The reaction SiH2(g) + H* → SiH3* (insertion in a surface bond) at a surface Si atom on H-passivated 4H-SiC(112̄0) (1.07 nm² simulation cell) was studied in ωB97M-V//r²SCAN+rVV10 with a CCSD(T) cluster correction (remark: not checked against measurements), where its forward reaction barrier from the adsorbed state equals 0.14 eV and its activation energy for the back reaction equals 1.75 eV.
The etch step (*Si)2(*SiCl)GeCl + HCl(g) → (*Si)(*SiCl)GeCl2 + *SiH (HCl breaking the Ge-Si back bond; Ge in place of the reacting Si atom) on silicon (100)-(2×1) with a single chlorine on each dimer atom (in-plane supercell area: 1.18 nm2) was studied in r²SCAN+rVV10 (remark: this method missed its lab check on barriers; a lower path may exist), where its intrinsic barrier from the adsorbed state equals 1.71 eV, its energy of the transition state relative to the isolated reactants equals 1.53 eV, its energy barrier for the back reaction equals 1.11 eV and its effective activation energy Ea,eff (largest uphill climb from any state to a later one) equals 1.71 eV.
Within r²SCAN+rVV10, the reaction SiH4(g) → SiH3* + H* (dissociative adsorption) at the two atoms of one dimer (bare Ge and bare Ge) on clean Ge-terminated Si(001)-(2×1) (2.36 nm² simulation cell) (remark: this method missed its lab check on barriers) is found to have a forward reaction barrier from the adsorbed state of 0.55 eV, an apparent activation energy (TS relative to the separated reactants) of 0.20 eV, an activation energy for the back reaction of 1.79 eV and a maximum uphill energy along the reaction pathway, from any state to any later one of 0.55 eV.
The reaction C2H5O* + H2 → EtOH + H* at a full inhibitor layer of ethanol (bound by EtOH + OH* → C2H5O* + H2O; 3.4 per nm²) on amorphous SiO2 with 4.1 OH per nm² (1.45 nm² cell) was studied in optB88-vdW//r²SCAN+rVV10 (remark: r2SCAN+rVV10 missed its lab check on layers' densities and losses; one patch of a glass that a learned potential made; the saddle covers only part of the step; the slab has a lower form), where its transition-state energy relative to the adsorbed state equals 2.31 eV and its apparent barrier (transition state vs. separated reactants) equals 2.14 eV.
Within RPBE//r²SCAN+rVV10, the reaction C3H9Si* + H2O → C3H10Si + OH* at a full inhibitor layer of chlorotrimethylsilane (bound by SiMe3Cl → SiC3H9* + Cl*; 2.0 per nm²) on bare tungsten(110) (1.48 nm² periodic slab model) (remark: r2SCAN+rVV10 missed its lab check on layers' densities and losses; includes a rearrangement of the surface; the products lie above the transition state) is found to have a transition-state energy relative to the adsorbed state of 0.42 eV.
Within HSE06-D3(BJ)//r²SCAN+rVV10, the reaction N-H* + MoCl5 → N-MoCl4* + HCl (first ligand exchange) on β-Si₃N₄(0001) surface with 6.0 NH₂/nm² and 6.0 NH/nm² (1.50 nm² simulation cell) (remark: r2SCAN+rVV10 missed its lab check on barriers; a lower path may exist) is found to have a forward reaction barrier from the adsorbed state of 0.19 eV, an apparent activation energy (TS relative to the separated reactants) of -1.34 eV and a reverse activation energy from an intermediate of 0.35 eV.
Within optB88-vdW//r²SCAN+rVV10, the reaction O-H* + HfCl4 → O-HfCl3* + HCl on a-HfO₂ with an OH site density of 6.7 sites/nm² (1.19 nm² periodic slab model) (remark: r2SCAN+rVV10 missed its lab check on barriers; one patch of a glass that a learned potential made) is found to have a transition-state energy relative to the adsorbed state of 1.10 eV and an apparent barrier (transition state vs. separated reactants) of -1.49 eV.
Within optB88-vdW//r²SCAN+rVV10, the reaction O-H* + hexyne → O-(hexyne·H)* (hexyne = 3-hexyne) on monoclinic ZrO₂(1̄11), hydroxylated (4.5 bridging OH per nm²) (1.33 nm² periodic slab model) (remark: r2SCAN+rVV10 missed its lab check on barriers; a lower path may exist) is found to have a transition-state energy relative to the adsorbed state of 1.15 eV and an apparent barrier (transition state vs. separated reactants) of 0.27 eV.
Within r²SCAN+rVV10, the reaction O-Hf(NEtMe)3* + H2O → O-Hf(NEtMe)2(OH)* + HNEtMe (co-reactant's ligand exchange; following O-H* + Hf(NEtMe)4 → O-Hf(NEtMe)3* + HNEtMe; the grafted Hf is bonded to one O and two OH of the surface) on OH-terminated α-Al₂O₃(0001) with a bridging-OH coverage of 15.3 per nm² (1.37 nm² simulation cell) (remark: this method missed its lab check on barriers) is found to have a forward reaction barrier from the adsorbed state of 0.86 eV, an apparent activation energy (TS relative to the separated reactants) of 0.20 eV and an energy barrier of the reverse surface reaction, from adsorbed products of 1.49 eV.
The ligand transfer F* + SiCl4 → Cl* + SiFCl3, which hands Cl to a top Al atom (originally bonded to 6 F) on α-AlF₃(011̄2), six-coordinated site (in-plane supercell area: 1.92 nm2) was studied in RPBE//r²SCAN+rVV10 (remark: r2SCAN+rVV10 missed its lab check on barriers; a higher saddle may lie on the way; the barrier may be largely the molecule's release from another site; the saddle may be that of another motion), where its intrinsic barrier from the adsorbed state equals 0.59 eV, its energy of the transition state relative to the isolated reactants equals 0.98 eV, its transition-state energy relative to the adsorbed products equals 0.96 eV and its overall energy barrier, desorption included (largest energy rise from any state to any later state) equals 0.99 eV.
Within r²SCAN+rVV10, the etch step *AlF + HF(g) → *AlF-F + H (on 1 N) (HF splitting its H-F bond) on (101̄0) face of AlN with one F adsorbed on each topmost Al site and one H on each topmost N site (lateral cell size: 0.93 nm²) (remark: not checked against measurements; a higher saddle may lie on the way; the saddle covers only a later part of the step) is found to have a ΔE‡ relative to the adsorbed reactants of 1.59 eV and an E(TS) − E(separated reactants) of 1.02 eV.
The reaction C6H6 → C6H5* + H* (by C-H scission, on the surface's metal atoms) on bare TiN(100) (1.16 nm² cell) was studied in RPBE//r²SCAN+rVV10 (remark: r2SCAN+rVV10 missed its lab check on barriers; its electronic state is in doubt), where its transition-state energy relative to the adsorbed state equals 1.59 eV and its apparent barrier (transition state vs. separated reactants) equals 2.00 eV.
The reaction H2S(g) → SH* + H* (dissociative adsorption) at the two atoms of one dimer (bare As and bare As) on clean GaAs(001)-β2(2×4) (the dimer is a top one, 2.55 nm² cell) was studied in rev-vdW-DF2//r²SCAN+rVV10 (remark: r2SCAN+rVV10 missed its lab check on barriers; the saddle may be that of another motion), where its transition-state energy relative to an intermediate equals 1.37 eV, its apparent activation energy (TS relative to the separated reactants) equals 0.53 eV and its reverse activation energy from an intermediate equals 0.93 eV.
The etch step (*Ge)2(*GeH)GeH + H2O(g) + H2O(g) → (*Ge)(*GeH)GeH(OH) + *GeH + H2O(g) (H2O breaking the Ge-Ge back bond, with a second H2O as the proton's relay) on Ge(100)-(2×1), with one H on each dimer atom (1.28 nm² cell) was studied in rev-vdW-DF2//r²SCAN+rVV10 (remark: r2SCAN+rVV10 missed its lab check on barriers), where its ΔE‡ relative to the adsorbed reactants equals 1.77 eV, its E(TS) − E(separated reactants) equals 1.18 eV, its backward activation energy Ea,b (adsorbed products as reference) equals 0.83 eV and its overall activation energy (maximum energy rise from any state to any later state, desorption included) equals 1.77 eV.
The etch step NF3(g) → 3 F (each on 1 Ga) + N (on 1 N), which frees N2 (NF3 breaking its N-F bond) on bare (101̄0)-oriented GaN substrate (lateral cell size: 0.99 nm²) was studied in r²SCAN+rVV10 (remark: not checked against measurements), where its ΔE‡ relative to the adsorbed reactants equals 0.10 eV, its E(TS) − E(separated reactants) equals -0.32 eV, its energy barrier for the reverse reaction equals 7.85 eV and its largest energy rise from any state to a later one on the reaction profile (overall barrier) equals 0.10 eV.
The reaction C5H13O2Si* + H* → C3H8 + C2H6O2Si* at a full inhibitor layer of trimethoxy(propyl)silane (bound by Si(nPr)(OMe)3 + H* → SiC5H13O2* + CH4O; 1.6 per nm²) on a-Ta₂O₅ with an OH site density of 4.7 sites/nm² (1.27 nm² periodic slab model) was studied in r²SCAN+rVV10 (remark: this method missed its lab check on layers' densities and losses; one patch of a glass that a learned potential made; the slab has a lower form), where its Ea equals 1.87 eV and its ΔE_rxn (separated products) equals 0.45 eV.
The reaction O-H* + HfCp2Me2 → O-Hf(C5H5)2Me* + CH4 (HfCp2Me2 = bis(cyclopentadienyl)dimethylhafnium) on amorphous MoO₃, OH coverage 4.1 nm⁻² (native MoOx model) (1.46 nm² periodic slab model) was studied in rev-vdW-DF2//r²SCAN+rVV10 (remark: r2SCAN+rVV10 missed its lab check on barriers; from a constrained structure, not a true saddle; one patch of a glass that a learned potential made), where its transition-state energy relative to the adsorbed state equals 0.61 eV and its apparent barrier (transition state vs. separated reactants) equals -0.17 eV.
Within rev-vdW-DF2//r²SCAN+rVV10, the reaction Hf(NEtMe)4 → Hf(NEtMe)3* + NEtMe* (Hf(NEtMe)4 = tetrakis(ethylmethylamido)hafnium) on bare copper(100) (1.01 nm² periodic slab model) (remark: r2SCAN+rVV10 missed its lab check on barriers; crowded by its periodic images) is found to have a transition-state energy relative to the adsorbed state of 0.53 eV and an apparent barrier (transition state vs. separated reactants) of -1.03 eV.
Within r²SCAN+rVV10, the reaction Ru(dmbd)(CO)3 → C9H9O3Ru* + H* (by C-H scission; Ru(dmbd)(CO)3 = tricarbonyl(2,3-dimethylbutadiene)ruthenium) on bare C54-TiSi2(001) (1.57 nm² cell) (remark: this method missed its lab check on barriers; other bonds change too; the slab has a lower form) is found to have a transition-state energy relative to the adsorbed state of 1.17 eV and an apparent barrier (transition state vs. separated reactants) of -2.01 eV.
Within HSE06-D3(BJ)//r²SCAN+rVV10, the reaction O-H* + MoOF4 → O-MoF4(OH)* on Cu₂O(100) with 5.6 bridging OH/nm² (model of native copper oxide) (1.43 nm² periodic slab model) (remark: r2SCAN+rVV10 missed its lab check on barriers; an electron probably moves on adsorption; its electronic state is in doubt) is found to have a transition-state energy relative to the adsorbed state of 1.31 eV.